Computed values

Crystal; Symmetry; System; Theory; Remark; Result
monoclinic ZrO2; P21/c; Bi on Zr's site, charge +1, atom: Zr with 7 O at 2.05 to 2.30 Å, 3.5 Å from the defect; r2SCAN ΔSCF; such values missed their lab check, which had only other elements; "Zr 3d core-level shift relative to the perfect crystal 0.22 eV; initial-state Zr 3d binding-energy shift with respect to the pristine crystal 0.22 eV; core-hole screening component of the zirconium 3d XPS chemical shift vs. the defect-free crystal 0.00 eV"
W/W2C/W sandwich with bcc (110) leads and ~10 Å of melt-quenched W2C; -; 3-sample average of small cells, stacking order bottom to top, parallel close-packed rows; r2SCAN + Landauer transport; "this method missed its lab check on sharp joins of pure metals; a learned potential made the glass; the film has reacted with the leads"; Sharvin-corrected specific resistance 3.27 fΩ m²
methylated amorphous SiO2 with 2.8 Si-CH3/nm² and 1.4 OH/nm² (model of SiOCH); -; reaction O-H* + SiH3Me → O-SiH2Me* + H2 (SiH3Me = methylsilane), 1.45 nm² supercell; r2SCAN+rVV10; "one patch of a glass that a learned potential made; the slab may have a lower form"; "partial charge of the reacting O atom at the transition state from Bader analysis -1.55 e; partial charge of the reacting Si atom at the transition state from Bader analysis 2.90 e"
C–Ge pair (neutral atoms, isolated); -; lowest state found, impact parameter b = 0, vs. Ecm; scalar-relativistic PBE0; not checked against measurements; "minimum approach distance at an energy of 1 eV 1.365 Å; minimum approach distance at an energy of 3 eV 1.301 Å; minimum approach distance at an energy of 10 eV 1.171 Å; minimum approach distance at an energy of 30 eV 0.989 Å; minimum approach distance at an energy of 100 eV 0.746 Å; minimum approach distance at an energy of 300 eV 0.545 Å"
Nb–In pair (neutral atoms, isolated); -; unrestricted formalism, lowest electronic state obtained; scalar-relativistic r2SCAN; -; "N↑ − N↓ at 1 Å separation 2; N↑ − N↓ at 1.1 Å separation 2; N↑ − N↓ at 1.2 Å separation 2; N↑ − N↓ at 1.3 Å separation 2; N↑ − N↓ at 1.4 Å separation 2; N↑ − N↓ at 1.5 Å separation 2"
amorphous Ga-Zn oxide (Ga:Zn = 1:1); -; "Zn atom (neighbours O at 1.90, 1.92 and 2.00 Å; nearest metal Ga at 2.63 Å; 4.88 Å from the defect) at an O vacancy holding one H (charge 0; as H on metal; the missing O was bonded to 1 Ga and 2 Zn; nearest metals Zn at 1.5 Å, Zn at 2.1 Å, Ga at 2.7 Å, Ga at 3.0 Å and Ga at 3.4 Å)"; HSE06 on r2SCAN geometries; "not checked against measurements; a learned potential made the glass; the isotropic part lacks core polarization; this form is never the stable one in HSE06"; "⁶⁷Zn isotropic hf coupling 175 MHz; smallest-magnitude principal component of the zinc-67 hyperfine interaction 161 MHz; intermediate-magnitude principal component of the zinc-67 hyperfine interaction 165 MHz; ⁶⁷Zn hyperfine tensor eigenvalue of greatest magnitude 199 MHz"
Mo (bcc)/ScAl (CsCl prototype) junction with both layers (110)-oriented; -; stack given from the bottom upwards, 9:4 matched surface cells, coherency strain up to 0.4%, azimuthal misorientation 19° between successive crystals' close-packed rows; r²SCAN; an idealized interface; "interlayer distance, lower Mo to upper ScAl 2.34 Å; shortest Mo-Al distance between the lower Mo and the upper ScAl 2.60 Å; shortest Mo-Sc distance between the lower Mo and the upper ScAl 2.69 Å"
α-AlF3(11-20); -; reaction Al(NMe2)* + 2 F* → Al vacancy + AlF2(NMe2)(g) at a top Al atom (originally bonded to 5 F), 1.39 nm² cell; rev-vdW-DF2//r2SCAN+rVV10; not checked against measurements; energy to desorb the etch product 3.75 eV
Sn-substituted Pca2₁ Hf0.5Zr0.5O2, 12.5% of cation sites; -; zero stress, one Hf14Zr14Sn4O64 SQS supercell, coherent switching path through the t-phase; GGA-PBEsol; "the same calculation in r2SCAN+rVV10 missed its lab check; the tetragonal structure is no minimum here, so the path may pass by others; real films switch at far lower fields"; "theoretical intrinsic coercivity from the steepest slope of the polarization-reversal path, forward 12.5 MV/cm; intrinsic coercive field for backward switching, from the steepest slope of the energy path 11.9 MV/cm"
pristine Cu2O(111); -; ordered monolayer of the carboxylic acid C12H22O2 (R-COOH → RCOO* + H*, R = undec-10-enyl, H* on a surface anion), 3.23 molecules per square nanometre, with 1 in the computational cell; rev-vdW-DF2; "this kind of calculation missed its lab check; a non-stoichiometric surface may be more stable; protons moved, so the layer isn't quite the equation's product; includes a rearrangement of the surface"; monolayer thickness d between the uppermost atoms of the uncoated substrate and of the molecules, neglecting H 10.9 Å
the aqueous equilibrium [Pb(NO3)(H2O)4]⁺ + NO3⁻ ⇌ [Pb(NO3)2(H2O)2] + 2 H2O; -; ligand, in any protonation state: nitrate; DLPNO-CCSD(T)/CBS//B3LYP-D4 plus ωB97M-V/SMD solvation with no outer waters; "the same calculation in ωB97M-V/SMD missed its lab check; the method's mean absolute error on like measurements is 9.5 log units; a structure keeps a stray imaginary mode"; log10 of the association constant at 25 °C 6.3
dissociative attachment (e + TiF → Ti + F⁻, gas phase); -; -; CCSD(T)//ωB97X-D3(BJ); "not checked against measurements; a ground state's spin is unsure"; thermodynamic energy threshold E_thr at 0 K 2.36 eV
SiI3(ads) → SiI2(ads) + I(ads) on Si-terminated tetragonal WSi2(112); -; -; harmonic transition-state theory on rev-vdW-DF2; this method missed its lab check on barriers; "log10 k_fwd (s⁻¹) at 200 °C 10.3; log10 k_fwd (s⁻¹) at 300 °C 10.8; log10 k_fwd (s⁻¹) at 400 °C 11.2"
a-InGaZnO4 at a low density of 5.53 g/cm³; -; O atom (bonded to 1 In, 1 Ga and 1 Zn at 1.91 to 2.06 Å), non-defective cell, melt-quench realization 1; r2SCAN with semicore states; "such values missed their lab check; a learned potential made the glass"; electric quadrupole coupling constant C_Q of the O-17 nucleus 3.29 MHz
pristine Cu(111); -; intact adsorbed AlHMe2, adsorbate coverage of 1.14 per nm²; r2SCAN on r2SCAN+rVV10 geometries; -; Φ (with adsorbate) 4.69 eV
amorphous Ta2O5 with 4.7×10¹⁴ OH/cm²; -; reaction O-H* + Zr(NMe2)4 → O-Zr(NMe2)3* + HNMe2 (first ligand exchange), 1.27 nm² surface cell; r2SCAN+rVV10; "one patch of a glass that a learned potential made; other bonds change too"; zero-point energy correction to the reaction energy from the separated reactants to the separated products 0.05 eV
otherwise H-covered Si(001)-2×1; -; band of the Si-H stretch of SiH2 bonded to C and Cl (2 modes per cell) at the reacting site after the step SiH2Cl2(g) → SiH2Cl* + Cl* (at the two atoms of one dimer (bare Si and bare C)), 2.4 nm² cell; GGA-PBEsol; "not checked against measurements; the product may have lower forms; rough, from few k-points"; infrared intensity per cell, sum of the two in-plane polarizations 440 km/mol
formation of In(OH)2(OOH)(H2O) and In(OH)3(H2O) from H2O2 and In(OH)2(OIn(OH)2(H2O))(H2O) in aqueous solution; -; 1 molar in pure water, molecules treated as undissociated, explicit solvent omitted; PBE0-D3(BJ)/SMD//B3LYP-D4; checked against only a few measurements; ΔrG(25 °C) 47.5 kJ/mol
indium zinc oxide (amorphous, 1 In per 1 Zn); -; "O atom (neighbours In at 2.09 Å (which has 5 O), In at 2.19 Å (6 O), In at 2.28 Å (6 O), In at 2.34 Å (5 O); 2.37 Å from the defect) at an O vacancy (charge +2; the missing O was bonded to 3 In and 1 Zn; nearest metals Zn at 2.1 Å, In at 2.2 Å, In at 2.5 Å, In at 2.7 Å and Zn at 3.4 Å)"; r2SCAN with a full core hole; "such values missed their lab check; a learned potential made the glass"; "chemical shift of the O K absorption edge onset vs. the same atom with the defect absent -0.20 eV; O K-edge XAS centroid shift vs. the same atom in the defect-free structure 0.02 eV"
SiHI2 adsorbed at the Ni-terminated (100) face of δ-Ni2Si, with axes b < a < c; -; -; optB88-vdW//rev-vdW-DF2; "the same calculation in rev-vdW-DF2 missed its lab check; some starts fell apart, so it may be short-lived"; reaction energy to form it from the gases HI, SiH4 and H2 -3.83 eV
4-layer stack of H-MoTe2 in AbA CaC AbA BaB stacking; -; sites labeled bottom to top, uppercase for anions and lowercase for cations; DFT-LDA; not checked against measurements; "atom-averaged electrostatic potential of layer 2 minus that of layer 1 (counting from the bottom) 75.1 mV; atom-averaged electrostatic potential of layer 3 minus that of layer 2 (counting from the bottom) -61.5 mV; atom-averaged electrostatic potential of layer 4 minus that of layer 3 (counting from the bottom) -15.6 mV"
aqueous conversion of [TaO(OH)3(H2O)2] and C10H16N2O8 into [Ta(C10H12N2O8)(OH)(H2O)] with elimination of 4 H2O; -; ligand, in any protonation state: ethylenediaminetetraacetate; r2SCAN-D4/SMD//B3LYP-D4 with no outer waters; not checked against measurements, and ωB97M-V/SMD's mean absolute error on binding constants is 8.1 log units; base-10 logarithm of the equilibrium constant at 25 °C 17.6
wurtzite-structure GaN containing 4.17 at.% magnesium and 4.17 at.% titanium relative to total cations; -; zero external stress, random alloy modelled by one Ga44Mg2Ti2N48 SQS; HSE06 on r2SCAN+rVV10 geometries; this method missed its lab check; calculated band-gap energy (counting any defect levels) 3.36 eV
free-standing (100) slab of monoclinic (P21/c) Hf0.5Zr0.5O2 with 6 cation layers; -; Hf and Zr on alternating planes, each surface covered with 2 NH3 per 27 Å² cell; r2SCAN on r2SCAN+rVV10 geometries; not checked against measurements; "surface energy per unit area (mean of both faces, relative to the crystal and free NH3 at 0 K) 0.49 J/m^2; energy with respect to the bulk monoclinic (P21/c) phase and isolated NH3 at 0 K 139.1 meV per cation; [E(slab + n NH3) − E(bare slab) − n E(NH3)]/n -1.155 eV"
gas-phase reaction SiH3Et → SiH2Et + H; -; -; r2SCAN-D4//PBE0-D3(BJ); -; bond dissociation enthalpy at 298 K 368.7 kJ/mol
reaction star-C4* → CCC* + C* on Al/Ni-terminated NiAl(110); -; star-C4: three bare carbon atoms around a fourth; rev-vdW-DF2; not checked against measurements; energy of reaction with all species adsorbed separately -1.21 eV
the gas-phase insertion TiF4 + SiCl2 → Ti(SiCl2F)F3; -; -; ωB97X-D3(BJ); -; "first reactant's reacting Ti–F bond length 1.74 Å; Mayer bond order of the first reactant's reacting titanium–fluorine bond 0.98; Ti Hirshfeld charge (first reactant) 0.84 e"
gaseous CH3I⁺; -; doublet, cation of: iodomethane; ωB97X-D3(BJ); -; "carbon–hydrogen distance (centre to ligand) 1.087 Å; internuclear separation R(C–I) 2.114 Å; smallest H–C–H bond angle 111 degrees; maximum H–C–H valence angle 115 degrees; narrowest H–C–I angle 104 degrees; widest angle at carbon between C–H and C–I bonds 107 degrees"
Si-terminated fluorite NiSi2(111) with one adsorbed Ti atom per cell; -; cut with its top layer 0.78 Å above the next (Ni) layer, 151 Å² surface cell; r²SCAN; not checked against measurements; "k∥-conserving fraction of electron reflection 0.76; electron interband reflection coefficient 0.31"
a-InGaZnO (In:Ga:Zn = 10:1:1); -; "O atom (bonded to 3 In; 3.24 Å from the defect) at interstitial H (charge +1; as a hydroxyl; nearest metals In at 2.6 Å, In at 2.7 Å, In at 2.8 Å, Ga at 3.0 Å and In at 3.2 Å)"; r²SCAN; "not checked against measurements; a learned potential made the glass; without the cell's charged background, about 0.2 eV higher per unit of positive charge; with the core hole its sign may differ"; "initial-state O 1s core-level shift (CLS) from the mean O binding energy in the defect-free film 0.11 eV; O 1s binding energy shift without final-state effects, relative to the same atom in the absence of the defect 0.10 eV"
the first transition state in the aqueous cleavage of the Nb-O bond of NbO(OH)2-ONbO(OH)2 (a cluster model of Nb2O5) by H2O2 (keeping its O-O bond); -; "3 further explicit waters, etchant at 1 mol/L, a path on which the metal first binds the new group; at this point: Nb-O forms"; B3LYP-D4/C-PCM; -; "Nb-O bond distance (bond to the leaving group) 2.127 Å; imaginary frequency magnitude 52 cm⁻¹; d(Nb–O) of the forming bond 3.156 Å; angle of the bond being formed to the leaving-group bond 64 degrees"
the aqueous cleavage of the Sn-O bond of Sn(OH)3-OSn(OH)3 (a cluster model of SnO2) by oxalic acid; -; 3 further explicit waters, etchant at 1 mol/L, a path on which the metal first binds the new group; LC-ωPBE-D3(BJ)/SMD//B3LYP-D4; "this method missed its lab check; includes the metal's uptake of water; the metal may hold too few waters; forms with a further bridge, which can be much lower, were left out"; "Gibbs free energy of the reactant complex relative to the separated reactants at 25 °C -40.6 kJ/mol; ΔG at 25 °C from the separated reactants to the first transition state (Sn–O bond formation with hydrogen transfer) -22.6 kJ/mol; Gibbs energy change at 25 °C from the separated reactants to the first intermediate (bond uncleaved, metal bearing a new group other than water) -75.1 kJ/mol; G(TS2) − G(separated reactants) for H transfer at 25 °C -67.2 kJ/mol; Gibbs energy of the 2nd intermediate with respect to the infinitely separated reactants at 25 °C (bond retained, new group other than water coordinated to the metal) -65.4 kJ/mol; free energy of the Sn–O bond-forming transition state TS3 relative to the isolated reactants at 25 °C -61.4 kJ/mol"